tetragonal AgSe4Zr2 in I41/amd, W-for-Zr substitution, sublattice concentration 1/8 / PET-OMat-S (machine-learned potential) / energy of substitution: 3.5 eV
rhombohedral Ag2Al2Cu (11-20) in R3m, film 8.6 angstroms in thickness / WC (remark: doubtful: it includes the strain energy of another functional's geometry) / surface energy γ: 1.3 J/m²
trigonal GeTe in P3m1, 2D sheet, 2 ML / MS0 / calculated direct band gap: 1.650 eV
hexagonal B6HfZr2 in P6/mmm, Ti-for-Zr substitution, sublattice concentration 1/12 / r2SCAN / a: 5.457 Å / lattice parameter c: 3.511 Å / ⟨d⟩ from the doped site to its 12 NNs: 2.500 Å / change in cell volume per atom: -0.861 %
In2Pd, slab cut parallel to the (111) plane, thickness ~7 Å, Al replacing the outermost In atoms / HSE06 / calculated bandgap: 0.0 eV
Hf2S2Se4Ti, 2D sheet / PBEsol / calculated HOMO-LUMO gap: 0.055 eV / calculated widest band gap in the vicinity of the Fermi level: 0.272 eV
tetragonal Co2SnTi (110) in P4/mmm, film 4.3 angstroms in thickness / PBEsol / WF: 4.6 eV
MnFeAl in P4/nmm, (100) surface, 7.0 Å film / PBEsol / ⟨dNN⟩: 2.385 Å / film thickness measured between the outermost atomic centers: 5.708 Å / smallest interatomic separation: 2.319 Å
rhombohedral Ni9Ti2Zr (0001) in R-3m, film 6.2 angstroms in thickness / PET-OMAD-S (machine-learned potential) / surface energy γ: 2.4 J/m²
tetragonal HfN5NbZr3 (110) in I4mm, film 6.8 angstroms in thickness / r2SCAN / ⟨dNN⟩: 2.187 Å / film thickness measured between the outermost atomic centers: 4.767 Å / smallest interatomic separation: 2.014 Å
hexagonal AuGeHf4N2 in P-6m2, neutral vacancy on the Ge sublattice, supercell of 32 atoms / WC / DOS near EF (about ±0.4 eV): 0.439 states/eV per atom
tetragonal Br4K2Pt in P4/mmm / HSE06 / calculated widest band gap in the vicinity of the Fermi level: 2.901 eV / calculated HOMO-LUMO gap: 2.901 eV